DFT results

| formula | space group | system | theory | remark | result |
|---|---|---|---|---|---|
| Cd4S5Sn | R-3m | - | DFT-LDA | doubtful: the reference from which the result counts may be unsound | formation energy per atom -0.58 eV per atom |
| Bi3GaSnZn | Imm2 | - | DFT-LDA | - | average volume per atom 33.0 Å³/atom |
| As2K4PSbSn4 | Cm | constrained to the K4Pb4As2SbP lattice | DFT (PBEsol) | - | directionally averaged hole effective mass (harmonic mean) 0.369 m_0 |
| FeMgSc2 | P4/mmm | +1% (001) biaxial strain | DFT (r2SCAN) | - | theoretical energy band gap 0.00 eV |
| BaSrIn4O8 | Pm | at 12 GPa | DD-RSH-CAM | - | theoretical energy band gap 5.21 eV |
| Ni2PtSi4Ti | Pm | [001] axis strained uniaxially by -2% | DFT (PBEsol) | - | density of states within about 0.2 eV of the Fermi energy 0.572 states/eV per atom |
| CdPb2SnTe4 | F222 | - | BEEF-vdW | - | density of states within about 0.4 eV of the Fermi energy 0.086 states/eV per atom |
| V3WSi2C6 | P3m1 | - | MACE-MPA-0 (machine-learned potential) | - | compression modulus 179 GPa |